DFT-PBEsol gives SnGe (P63/mmc) (at 4.5 GPa) a computed band gap of 0.0 eV.
DFT (LDA) predicts that Li6TeO6 (No. 148) (remark: doubtful) has a mh* (harmonic average over directions) of 5.684 mₑ.
DFT-r2SCAN gives HfNiGe2Si2 (No. 5) (at 5 GPa) a DOS within ~0.2 eV of EF of 0.503 states/eV per atom.
DFT-r2SCAN gives OsGe (osmium germanide) (No. 198) an enthalpy of formation of 0.1 eV atom⁻¹.
GW (G0W0 from PBE) predicts that 3R-CuAlO2 (+2.4% (0001) biaxial strain) has a computed band gap of 3.0 eV.
DFT-PBEsol gives TaNb3VN5 (tantalum niobium vanadium nitride) (No. 8) (ε_biax = -3.6% in the (001) plane, all other strains zero) a DOS within ~0.2 eV of EF of 0.135 states/eV per atom, a strain energy per atom of 77.49 meV atom⁻¹ and an average in-plane stress (tensile positive) of -36.47 GPa.
CHGNet 0.3.0+D3(BJ) (machine-learned potential) predicts that Hf2SSe3 (No. 164) (-2% (0001) biaxial strain) has a strain energy per atom of 4.186 meV atom⁻¹ and an average in-plane stress (tensile positive) of -1.379 GPa.
GFN1-xTB (tight binding) gives open-framework Si (Si24) (No. 63) (-3% (100) biaxial strain) (remark: doubtful: the gap is so narrow that the bands may be inverted) an electron effective mass of 0.48 mₑ. Experiment gives unstrained Si (phase not stated) an electron mass of 0.19 m_e (lowest value of the anisotropic mass).
DFT (LDA) predicts that BeSrF4 (beryllium strontium fluoride) (No. 59) has an electron effective mass of 0.56 mₑ.
PBE+D3(BJ) gives HfPtS4 (hafnium platinum sulfide) (No. 10) (uniaxial [001] strain of -4.5%, laterally clamped) (remark: without LO-TO splitting) a maximum zone-center phonon frequency (no LO-TO splitting) of 363 1/cm.
rev-vdW-DF2 gives CuSn3O4 (copper tin oxide) (No. 99) (+3% (100) biaxial strain) a volume of 17 Å³/atom.
DFT-PBEsol predicts that a sheet of Mo2GeO2 has a mean nearest-neighbour (NN) spacing of 1.979 Å, a vertical distance between the top and bottom atoms of 5.718 Å, a cell parameter a of 3.216 Å and an average of the 2 shortest interatomic distances from the Mo site of 1.838 Å.
GLLB-SC gives a 2D slab of AgP2BiSe6 (both in-plane lattice constants changed by -3%) a computed minimum direct band gap of 2.931 eV.
DFT-PBE gives Cu6SeS5 (P3m1) an enthalpy of formation of -0.2 eV atom⁻¹.
SCAN predicts that BaPbZr2O6 (barium lead zirconium oxide) (No. 38) has a mh* (harmonic average over directions) of 1.442 mₑ.
DFT-r2SCAN predicts that Mg2GeSiO6 (R3) (R3 order with 75% unlike pairs) (remark: doubtful: it includes the strain energy of another functional's geometry) has a total energy with respect to the R3 configuration with 25% unlike-atom pairs of 74.69 meV atom⁻¹.